Calculated properties

formula & functional & energy relative to the initial configuration [eV] \\
\hline
Si: silicon with 1 Cu, 1 Si and 2 H added, in charge state +1, structure ae733e & PBEsol & -1.19 \\